r2SCAN gives TiSb2 on AlGaN2(000-1) an interfacial energy of 0.72 J/m². r2SCAN gives Ti2AlN deposited on BeTe(110) an interfacial energy of -0.09 J/m². r2SCAN predicts that MoSi2 deposited on N-terminated diamond(001) has an interfacial energy of 4.32 J/m². r2SCAN predicts that HfZn2 deposited on AlGaN2(0001) has an interfacial energy of -0.84 J/m². r2SCAN predicts that VNi3 on AlGaN2(0001) has an interfacial energy of 2.22 J/m². r2SCAN predicts that IrTe2 deposited on ZnO(10-10) has an interfacial energy of 0.98 J/m². r2SCAN predicts that La2Sb deposited on Si(110) has an interfacial energy of 0.18 J/m². r2SCAN gives Nb on Ga2AsSb(001) an interfacial energy of 0.31 J/m².